Simulation summary

Q: What does AM05 give for neutral V_Hg in NaBaHgSb (F-43m) (32-atom cell, chemical potentials of the pure elements) (remark: doubtful: it includes the strain energy of another functional's geometry)?
A: The E_f is 0.39 eV.

Q: What does r2SCAN give for neutral V_F in GdSF (P4/nmm) (24-atom cell, chemical potentials of the pure elements)?
A: The E_f is 6.07 eV.

Task: estimate the PET-OMat-S (machine-learned potential) result for neutral As_Sb (site 3 of 3) in Ga3AsSb2 (Pmm2) (24-atom cell, chemical potentials of the pure elements).
Answer: E_f -0.25 eV

Task: estimate the r2SCAN+D4 result for a neutral Te vacancy (site 7 of 10) in MgCdZn8Te10 (P1) (40-atom cell, from the pure elements) (remark: doubtful: it includes the strain energy of another functional's geometry).
Answer: E_f 3.50 eV

Task: estimate the r2SCAN+rVV10 result for neutral Li_i in Si5C3 (P3m1) (Si-rich limit, 32-atom supercell) (remark: doubtful: it includes the strain energy of another functional's geometry).
Answer: E_f 0.56 eV

Q: What does HSE06 give for neutral O_i in Pb2CdSeTe2 (P3m1) (24-atom cell, chemical potentials of the pure elements) (remark: doubtful: it includes the strain energy of another functional's geometry)?
A: The E_f is -0.54 eV.

Q: What does SCAN+rVV10 give for a neutral Sn vacancy (next to 3 Au and 3 Cu) in AuCuIn2Sn4 (P3m1) (32-atom cell, from the pure elements) (remark: doubtful: it includes the strain energy of another functional's geometry)?
A: The E_f is 1.35 eV.

Task: estimate the PBEsol result for neutral Sc_Ga (site 1 of 2) in Sc4AuGa3 (P4/mmm) (32-atom cell, chemical potentials of the pure elements) (remark: doubtful).
Answer: E_f 1.24 eV

Q: What does r2SCAN give for neutral V_O (next to 6 Zn) in MgZn3O4 (P21/m) (32-atom cell, chemical potentials of the pure elements)?
A: The E_f is 4.72 eV.

Q: What does vdW-DF3-opt2 give for neutral V_Se (next to 1 Cd and 5 Sn) in CdSn4Se5 (I4) (30-atom cell, chemical potentials of the pure elements) (remark: doubtful: it includes the strain energy of another functional's geometry)?
A: The E_f is 1.64 eV.

Q: What does LDA give for neutral Se_i in La5GeSe4 (I4/m) (30-atom cell, chemical potentials of the pure elements) (remark: doubtful: it includes the strain energy of another functional's geometry)?
A: The E_f is 0.07 eV.

Q: What does PBEsol give for neutral Ru_Pt (site 2 of 5) in RuPt14Pd (P4/mmm) (32-atom cell, chemical potentials of the pure elements)?
A: The E_f is 0.39 eV.

Q: What does r2SCAN give for neutral V_Te (site 6 of 8) in Cd3Hg4ZnTe8 (Pm) (32-atom cell, chemical potentials of the pure elements)?
A: The E_f is 1.86 eV.

Q: What does PET-OMat-S (machine-learned potential) give for neutral Cu_Zn in Cu7Zn (Fm-3m) (Cu-rich limit, 32-atom supercell)?
A: The E_f is 0.01 eV.

Q: What does r2SCAN give for neutral H_i in CdZn5S6 (R3) (24-atom cell, chemical potentials of the pure elements)?
A: The E_f is 2.26 eV.

Task: estimate the PBEsol result for a neutral Au vacancy in Ta2Co3Au2 (R-3m) (28-atom cell, from the pure elements).
Answer: E_f 1.97 eV

Q: What does PBEsol give for neutral Ge_i in HfPtGe (Pnma) (24-atom cell, chemical potentials of the pure elements)?
A: The E_f is 5.75 eV.

Task: estimate the r2SCAN result for a neutral Pd vacancy in Pd2Ag5 (C2/m) (28-atom cell, Ag-rich).
Answer: E_f 0.77 eV

Task: estimate the LDA result for neutral V_Mg (site 1 of 3) in Mg3Cd5Te8 (Pm) (32-atom cell, chemical potentials of the pure elements) (remark: doubtful: it includes the strain energy of another functional's geometry).
Answer: E_f 4.06 eV

Task: estimate the SevenNet-0 (machine-learned potential) result for neutral V_F (site 1 of 3) in AgCu4F8 (C2/m) (26-atom cell, chemical potentials of the pure elements).
Answer: E_f 2.67 eV

Task: estimate the HSE06 result for neutral Al_In (site 4 of 4) in In5Al3As8 (P222) (32-atom cell, chemical potentials of the pure elements) (remark: doubtful: it includes the strain energy of another functional's geometry).
Answer: E_f -0.42 eV

Task: estimate the r2SCAN result for neutral V_Se in K2PdSe2 (Immm) (35-atom cell, chemical potentials of the pure elements).
Answer: E_f 2.70 eV

Task: estimate the optB86b-vdW result for neutral V_Ag in Pd3AgCu2 (P4/mmm) (24-atom cell, chemical potentials of the pure elements) (remark: doubtful: it includes the strain energy of another functional's geometry).
Answer: E_f 1.78 eV

Task: estimate the r2SCAN+rVV10 result for neutral Mg_In (site 4 of 5) in MgIn12Sn3 (P4/mmm) (32-atom cell, chemical potentials of the pure elements) (remark: doubtful: it includes the strain energy of another functional's geometry).
Answer: E_f -0.23 eV